Computed values

r2SCAN+rVV10 predicts that atomic Cl/ZrN(100), clean surface (θ = 0.73 nm⁻²) (remark: the program warned about an electronic state) has a shortest bond from adsorbate Cl to surface Zr of 2.50 angstrom.
G0W0 from r2SCAN + r2SCAN relaxation energies predicts that a C interstitial (C(i)) in C-type yttrium oxide (remark: a lower state may be missing; the host's gap may be too narrow; not converged with the cell's size; not checked against measurements) has a (2+/+) thermodynamic transition level above the valence band edge of 3.36 eV and a (−/2−) thermodynamic transition level above the valence band edge of 4.99 eV.
r2SCAN-D4/SMD//B3LYP-D4 predicts that Si-O scission by HF with HCl (aqueous, SiO2 modeled as the cluster Si(OH)2F-OSiH3) (explicit solvation by 3 extra waters, 1 molar etchant in preassociated form, associative channel) (remark: this method missed its lab check) has a free energy of activation ΔG_act (25 °C, max. rise from reactants or any prior minimum) of 42.1 kJ/mol and a log10(k_Eyring/s⁻¹) per bond at 25 °C with 1 mol/L pre-associated etchant of 5.4.
r2SCAN+rVV10 on r2SCAN geometries predicts that an extra Cu atom in amorphous Nb2O5 (charge +2, mean over cells) (remark: not checked against measurements; a learned potential made the glass) has an Em for migration 10 Å away from the lowest-energy site of 1.29 eV.
vdW-DF2 predicts that N2H4 adsorbed on TiN(111), with a full layer of O in the places of the next N, and H on one O in three (coverage 1.08 per nm², intact) (remark: not checked against measurements; an idealized termination; at best metastable, as a reacted form is lower in r2SCAN+rVV10) has an Ead (negative values indicate attraction to the surface) of -0.72 eV.
HSE06 on r2SCAN geometries gives an O atom (bonded to 2 In and 1 Ga; 2.38 Å from the defect) at an O vacancy holding two H (charge 0; as two H on metals; the missing O was bonded to 2 In, 1 Ga and 1 Zn; nearest metals Ga at 2.2 Å, Zn at 2.2 Å, In at 2.2 Å, In at 2.3 Å and In at 3.6 Å) in amorphous In-Ga-Zn-O (In:Ga:Zn = 10:1:1) (remark: such values missed their lab check; a learned potential made the glass) a ¹⁷O QCC (C_Q) of 3.95 MHz.
DFT-PBEsol predicts that zinc-blende Zn0.67Mg0.33O doped with 4.17% Na on the cation sublattice and compensated by 2.08% vacancies on the O sublattice (stress-free, Zn30Mg16Na2O47 SQS supercell, one configuration) (remark: not checked against measurements) has a total energy relative to the wurtzite structure of 30.9 meV per formula unit.
HSE06 on r2SCAN geometries predicts that Al-doped ZnO (P63mc, 6.25% of Zn sites substituted, 2.6×10²¹ cm⁻³) (without spin-orbit coupling, periodic arrangement of neutral dopant atoms, undoped bulk r2SCAN cell dimensions) (remark: not checked against measurements) has a doping-induced valence band edge shift (aligned at the host cores) of -0.049 eV, a valence-band-edge spectral weight after doping of 76 %, a projection of the VBM state onto Al of 0.1 %, a doping-induced conduction band edge shift (aligned at the host cores) of -0.349 eV, an unfolded spectral weight of the conduction band minimum of 99 % and a fraction of the conduction band edge state on aluminum of 2.5 %.
r2SCAN with HSE06 band edges predicts that a B interstitial (B(i)) in wurtzite gallium nitride (remark: a lower state may be missing; a charge may not be stable; an unsure finite-size correction; the host's gap may be too narrow) has a (3+/+) thermodynamic transition level above the valence band edge of 1.86 eV and a (3+/+) thermodynamic transition level below the conduction band edge of 1.35 eV.
RPBE on rescaled r2SCAN geometries predicts that an unsupported (001) film with a thickness of 0.78 nm, made of molybdenum disilicide (I4/mmm, no. 139) (6 atomic planes, both sides ending in Si 1.29 Å above the adjacent Mo plane as cut, ordered Cl overlayer adsorbed on the upper side at 9.7 atoms nm⁻², current in the [110] direction at 300 K) (remark: not checked against measurements; the adsorbed atoms are so close that they probably repel and overlap) has a ballistic Landauer conductance per width of 6.03 G₀/nm, a G_ballistic/A of 0.592 ×10¹⁵ S/m², a (G_bal/A)/(G_bal/A)_bulk of 5.11 and a relative conductivity σ/σ_bulk (constant-τ approximation, same τ for both) of 3.26.
transition-state theory on r2SCAN+rVV10 gives GeH4 adsorbed on Si0.5Ge0.5(100)-(2×1), with one H on each dimer atom (1.22 nm² cell, gas at 10 Pa) (remark: not checked against measurements; one random arrangement of the alloy) a log10 of the equilibrium fractional coverage by the intact molecule at 250 °C, ignoring reactions of -8.6.
PBE0-D3(BJ)//ωB97X-D3(BJ) predicts that gas-phase HfOBr fragmenting into HfBr and atomic oxygen (remark: not checked against measurements) has a bond dissociation energy at 0 K of 7.59 eV.
PBEsol on r2SCAN geometries gives the intrinsic I2 fault on the (0001) plane in zinc sulfide (P63mc, no. 186) a change in electron potential energy across the fault in the direction of the cation face of -0.016 eV.
r2SCAN+rVV10 predicts that interstitial N inside the layer in free-standing monolayer 2H-MoS2 (remark: the same atoms are lower as another defect; such values missed their lab check) has a (+/0) thermodynamic transition level above the valence band edge of 0.03 eV, a donor ionization energy (+/0) of 1.74 eV, an absolute (+1/0) transition level (vacuum level = 0) of -6.13 eV, an acceptor ionization energy (0/−) of 1.40 eV, a (0/−) thermodynamic transition level below the conduction band edge of 0.36 eV and an absolute (0/-1) transition level (vacuum level = 0) of -4.76 eV.
r2SCAN ΔSCF on r2SCAN+rVV10 geometries gives an F atom (bonded to W; one of 6 alike) of intact adsorbed WF6 on β-Si3N4(0001) slab terminated by 6.0 NH2 and 6.0 NH per square nanometer of surface (θ = 0.67 nm⁻²) (remark: its lab check passed, but had no case like this; less sure, as electrons probably drifted into a level that the hole pulls down) a BE(F 1s) relative to E_vac of the surface prior to adsorption (single-line experimental calibration) of 689.64 eV.
PBEsol + Kubo-Greenwood gives atomic site-swapping disorder in nickel monoaluminide (Pm-3m, no. 221) (LRO parameter 0.00, ordered = 1, random = 0, no phonons, orientation-averaged) (remark: not checked against measurements; the lattice partly rebuilt itself on relaxing; a cell changed shape, which a film might not allow) a ρ0 of 88.8 μΩ·cm.
PBEsol (partly with r2SCAN force constants) + T-matrix and Boltzmann transport gives O incorporated on the P sublattice (O(P)) in zincblende indium phosphide (F-43m, no. 216) (defect charge -1, concentration 1e20 cm⁻³, carrier-phonon scattering not included) (remark: the same calculation in r2SCAN missed its lab check on dopants that give free carriers; the defect's scattering is probably a little low; from a small supercell, whose images affect the defect strongly) a lattice thermal conductivity κL at 300 K including only the force-constant perturbation of the defect of 24.5 W m-1 K-1.
ωB97M-V//PBE0-D3(BJ) predicts that the gas-phase reaction WCl6 → WCl5 + Cl (remark: spin-orbit coupling is treated only roughly) has a reaction enthalpy at 298 K of 183.0 kJ/mol.
DFT-r2SCAN predicts that the vacancy–B complex (V(O)–B(Si)) in α-quartz silica (P3221, no. 154) (most stable geometry for each charge state) (remark: not checked against measurements) has a relaxation volume in charge state 0 of -8.0 Å^3.
r2SCAN+rVV10 gives an unsupported (010) nanosheet comprising 6 cationic layers of m-HfO2 (P21/c) (unpassivated) (remark: not checked against measurements; the k-mesh can miss a band edge) an electron affinity E_vac − EC (bulk EC, avg. of both faces) of 3.71 eV.
r2SCAN ΔSCF on HSE06 geometries predicts that a Hf atom (bonded to 5 O at 2.02 to 2.42 Å and 1 N at 2.16 Å; bonded to the added N; 0.3 Å into the amorphous HfO2 from the interface) at an O vacancy with added NH (charge 0; 1.2 Å into the amorphous InGaZn4O7 from the interface) in a stack of a-HfO2-coated a-InGaZn4O7 (remark: atoms' shifts narrowly missed their lab check; one small model of the interface; the frozen core made Hf's shifts 21% too large in test molecules) has a Hf 4f chemical shift relative to the same atom in the absence of the defect of -0.10 eV.
r2SCAN-D4//PBE0-D3(BJ) predicts that the gas-phase reaction Pd(PMe3)2 → Pd(PMe3) + PMe3 (remark: not checked against measurements) has a bond dissociation enthalpy at 298 K of 167.3 kJ/mol.
DFT-r2SCAN gives an In atom (bonded to 5 O; 2.73 Å from the defect) at interstitial H (charge +1; as a hydroxyl; nearest metals Zn at 2.3 Å, Ga at 2.5 Å, In at 2.7 Å, Zn at 2.8 Å and Ga at 3.0 Å) in amorphous In-Ga-Zn-O (In:Ga:Zn = 1:2:1) (remark: not checked against measurements; a learned potential made the glass; includes a lasting rearrangement of the glass; without the cell's charged background, about 0.2 eV higher per unit of positive charge; with the core hole its sign may differ) an initial-state contribution to the In 1s binding energy shift from the average over In atoms in the defect-free film of 0.24 eV and an initial-state indium 1s core-electron binding energy minus that of the same atom without the defect of -0.17 eV.
a collision-limit estimate on ωB97M(2)//PBE0-D3(BJ) gives the gas-phase reaction ReCp(CO)2(NH3) → ReCp(CO)2 + NH3 (remark: not checked against measurements) a log10 of the upper-bound first-order rate constant (s⁻¹) in the high-pressure limit at 200 °C of -0.7, a log10 of the upper-bound first-order rate constant (s⁻¹) in the high-pressure limit at 300 °C of 2.5 and a log10 of the upper-bound first-order rate constant (s⁻¹) in the high-pressure limit at 400 °C of 4.7.